## Eu<sub>2</sub>OI<sub>2</sub> (space group Ibam)
r2SCAN results
volume: 30.8 Å³/atom